Simulation summary

siloxane-bridged (0001) face of α-quartz SiO₂, starting bare, with an added HCl loading of 3.5 per nm², recoil ejection of H from the surface, topmost H, bonded to 1 surface O atom, initial velocity along the outward normal, 1.44 nm² supercell, T = 0 K by r²SCAN molecular dynamics (remark: not checked against measurements) -> minimum recoil energy for ejection 5.75 eV, recoil threshold energy normalised by the frozen-atom removal energy 1.06
initially bare monoclinic HfO2(-111), then modified (added HCl: 10.7 per nm²), recoil ejection of HCl from the surface, kick along the outward normal to the group HCl as a whole, which has no covalent bonds to the surface and whose Cl lies 2.95 Å below the highest atom, 1.31 nm² cell at 0 K by r²SCAN molecular dynamics (remark: not checked against measurements; may be off, as the trajectory didn't conserve energy well) -> minimum recoil energy for ejection 0.408 eV, recoil threshold energy normalised by the frozen-atom removal energy 1.02
clean Ge(100)-p(2×2) buckled-dimer surface after addition of 1.6 HBr per nm², recoil ejection of Br from the surface, topmost Br, bonded to 1 surface Ge atom, initial velocity along the outward normal, 1.28 nm² supercell, T = 0 K by r²SCAN molecular dynamics (remark: this method missed its lab check on differences between elements' cohesive energies) -> minimum recoil energy for ejection 3.78 eV, recoil threshold energy normalised by the frozen-atom removal energy 1.15
F-modified MgO(100) (O → 2 F, 2.8 per nm²), initially bare, recoil ejection of Mg from the surface, PKA: outermost Mg with 4 Mg–F bonds to the surface, direction: outward normal, cell: 1.41 nm², temperature: 0 K by r²SCAN molecular dynamics (remark: not checked against measurements) -> minimum recoil energy for ejection 15.8 eV, recoil threshold energy normalised by the frozen-atom removal energy 1.12
initially adsorbate-free Cu(110) slab with N added at an areal density of 5.6 nm⁻², recoil ejection of N from the surface, PKA: outermost N with 4 N–Cu bonds to the surface, direction: outward normal, cell: 0.72 nm², temperature: 0 K by r²SCAN molecular dynamics (remark: this method missed its lab check on differences between elements' cohesive energies) -> minimum recoil energy for ejection 5.60 eV, recoil threshold energy normalised by the frozen-atom removal energy 1.07
fluorinated bixbyite In₂O₃(111) (3.4 bridging F nm⁻²), recoil ejection of InF from the surface, outward-normal kick to the whole InF group incl. shared ligands, 3 In-O, 2 In-F and 2 F-In bonds to the surface, In 1.50 Å below the highest atom, 1.78 nm² cell, 0 K by r²SCAN molecular dynamics (remark: not checked against measurements; it passes close to another atom; the threshold for a recoil of one of its atoms alone could be quite different) -> threshold recoil energy at which the In leaves as InF₃ 12.6 eV
O-modified TiN(100) (N → 2 O, 5.6 per nm²), initially bare, recoil ejection of O from the surface, 0.71 nm² slab at 0 K, O launched along the outward normal from 2.09 Å below the top atom, 4 bonds to substrate Ti by r²SCAN molecular dynamics (remark: not checked against measurements) -> minimum recoil energy for ejection 10.6 eV, recoil threshold energy normalised by the frozen-atom removal energy 1.23
initially bare cubic TaN(100), then modified (N replaced by O: 5.2 per nm²), recoil ejection of O from the surface, PKA: outermost O with 2 O–Ta bonds to the surface, direction: outward normal, cell: 0.77 nm², temperature: 0 K by r²SCAN molecular dynamics (remark: not checked against measurements; r2SCAN probably overstates the slab's magnetism) -> minimum recoil energy for ejection 8.87 eV, recoil threshold energy normalised by the frozen-atom removal energy 1.08
initially bare Al(111), then modified (added O: 7.3 per nm²), recoil ejection of AlO from the surface, kick along the outward normal to the group AlO as a whole with ligands that it shared with its neighbours, which has 8 Al-Al, 1 Al-O and 2 O-Al bonds to the surface and whose Al lies 0.70 Å below the highest atom, 0.83 nm² cell at 0 K by r²SCAN molecular dynamics (remark: this method missed its lab check on differences between elements' cohesive energies; a weaker kick sends it skimming sideways, and might free it in the end; the threshold for a recoil of one of its atoms alone could be quite different) -> threshold recoil energy at which the Al leaves as Al₂O 11.4 eV
GaAs(100)-(2×2), ending in As-S pairs, recoil ejection of AsS from the surface, kick along the outward normal to the group AsS as a whole with ligands that it shared with its neighbours, which has 2 As-Ga and 2 S-Ga bonds to the surface and whose As is outermost, 1.28 nm² cell at 0 K by r²SCAN molecular dynamics (remark: not checked against measurements; the threshold for a recoil of one of its atoms alone could be quite different) -> minimum recoil energy for ejection 7.40 eV, recoil threshold energy normalised by the frozen-atom removal energy 1.05
fluorinated anatase TiO2(001), with 4.7 terminal F per nm², recoil ejection of Ti from the surface, kick along the outward normal to the Ti atom, which has 5 Ti-O bonds to the surface and lies 1.67 Å below the highest atom, 1.28 nm² cell at 0 K by r²SCAN molecular dynamics (remark: not checked against measurements; the free atom's calculated spin isn't the real one's) -> threshold recoil energy at which the Ti leaves as TiO₂ 15.7 eV